DFT results

Calculations on BaPd2SbBi [Pmm2] (+1.2% biaxial strain in the (001) plane) with GGA-PBE yield a longest distance from Pd to its first shell of neighbours of 2.836 Å and a strain normal to the (001) plane of -1.346 %.

With DFT-LDA, we obtain for PtPd2NiSi4 (platinum palladium nickel silicide) [Pm] (+2% biaxial strain in the (001) plane) a longest distance from Pd to its first shell of neighbours of 2.876 Å and a strain normal to the (001) plane of -2.046 %.

Calculations on PdPtSe4O10 [P-1] (+2.4% uniaxial strain along [001]) with rVV10 yield a longest distance from Pd to its first shell of neighbours of 2.065 Å and a mean transverse strain of -0.661 %.

With GGA-PBEsol, we obtain for Pd2GeSi [Pmc21] (+1% uniaxial strain along [001]) a longest distance from Pd to its first shell of neighbours of 2.947 Å and a mean transverse strain of -0.376 %.

Calculations on B19 TiPd (+1.5% uniaxial strain along [010]) with GGA-PBE yield a longest distance from Pd to its first shell of neighbours of 2.934 Å and a mean transverse strain of -0.406 %.

With GGA-PBEsol, we obtain for the Ti-Pd-Au compound Ti2PdAu [Pmm2] (+0.75% uniaxial strain along [001]) a longest distance from Pd to its first shell of neighbours of 2.913 Å and a mean transverse strain of -0.219 %.

With GGA-PBE, we obtain for the Ru-Pt-Pd-Ni compound Ru3PtPdNi [Pmm2] (+1% biaxial strain in the (001) plane) a longest distance from Pd to its first shell of neighbours of 2.761 Å and a strain normal to the (001) plane of -0.896 %.

Calculations on PtPdGe2 (platinum palladium germanide) [Pmn21] (at 5 GPa) with GGA-PBE yield a longest distance from Pd to its first shell of neighbours of 2.980 Å and a change in volume of -3.355 %.

Calculations on PdNiSi2 (palladium nickel silicide) [Pmn21] (-1% biaxial strain in the (010) plane) with DFT-LDA yield a longest distance from Pd to its first shell of neighbours of 2.813 Å and a strain normal to the (010) plane of 0.967 %.

With GGA-PBEsol, we obtain for the Pd-Au-Sn-Bi compound PdAuSn6Bi2 [P2] (+1.2% biaxial strain in the (100) plane) a longest distance from Pd to its first shell of neighbours of 2.879 Å and a strain normal to the (100) plane of -1.243 %.

With GGA-PBE, we obtain for CoPd2Au2Cu [Pm] (+1% biaxial strain in the (001) plane) a longest distance from Pd to its first shell of neighbours of 2.900 Å and a strain normal to the (001) plane of -0.871 %.

With GGA-PBEsol, we obtain for PdP2 [C2/c] (+0.5% biaxial strain in the (001) plane) a longest distance from Pd to its first shell of neighbours of 2.335 Å and a strain normal to the (001) plane of -0.483 %.